orthorhombic VOBr2 (Imm2)
functional: HSE06+D3
calculated VBM–CBM gap: 2.91 eV

tetragonal MnYSi (P4/nmm)
functional: DFT-HSE06
calculated VBM–CBM gap: 0.00 eV

Cs3RbPb4 (Pmn21)
functional: an optimally tuned hybrid with spin-orbit coupling
calculated VBM–CBM gap: 0.99 eV

orthorhombic BiTlMg (Pnma)
functional: DFT-HSE06
calculated VBM–CBM gap: 0.17 eV

orthorhombic Pt3Th3As4 (Imm2)
functional: DFT-HSE06
calculated VBM–CBM gap: 0.00 eV

monoclinic AuPTe (P21)
functional: DFT-HSE06
calculated VBM–CBM gap: 0.90 eV

trigonal La2CI2 (P-3m1)
functional: DFT-PBE
calculated VBM–CBM gap: 0.75 eV

orthorhombic HgAuCs (Imm2)
functional: DFT-HSE06
calculated VBM–CBM gap: 0.00 eV

orthorhombic In4NaBr5 (Cmcm)
functional: r²SCAN+rVV10
calculated VBM–CBM gap: 1.06 eV

monoclinic BaRaBr4 (P21/m)
functional: DFT-HSE06
calculated VBM–CBM gap: 5.46 eV

tetragonal CaB2S4 (I-4)
functional: DD-RSH-CAM
calculated VBM–CBM gap: 5.05 eV

hexagonal LaHI2 (P63/mmc)
functional: DD-r²SCANH with spin-orbit coupling
calculated VBM–CBM gap: 4.56 eV

monoclinic Mn4Li6As5 (C2)
functional: DFT-r2SCAN
calculated VBM–CBM gap: 0.00 eV

tetragonal InCsTe2 (I4/mcm)
functional: DFT-HSE06
calculated VBM–CBM gap: 2.06 eV
lab value: band gap = 2.16 eV

rhombohedral PbMgC2O6 (R32)
functional: r²SCANh
calculated VBM–CBM gap: 5.29 eV

orthorhombic Fe2NCl (Pna21)
functional: r²SCAN+rVV10
calculated VBM–CBM gap: 0.66 eV

orthorhombic Co2MnTaB6 (Amm2), spin-paired calculation
functional: DFT-r2SCAN
calculated VBM–CBM gap: 0.00 eV

orthorhombic TlF (Cmcm)
functional: DFT-HSE06
calculated VBM–CBM gap: 2.88 eV

yellow-phase SnRbI3
functional: r²SCAN+rVV10
calculated VBM–CBM gap: 1.04 eV

orthorhombic V2CdCuO6 (Immm)
functional: DFT-r2SCAN
calculated VBM–CBM gap: 0.00 eV

monoclinic IrCoMnSi (P21/m)
functional: DFT-r2SCAN
calculated VBM–CBM gap: 0.00 eV

Sc3AlO6 (Ia-3)
functional: r²SCANh
calculated VBM–CBM gap: 4.58 eV

tetragonal Fe8CeSi4 (I4/mmm)
functional: DFT-r2SCAN
calculated VBM–CBM gap: 0.00 eV

Cu2WO6 (P42/mnm)
functional: DFT-r2SCAN
calculated VBM–CBM gap: 0.61 eV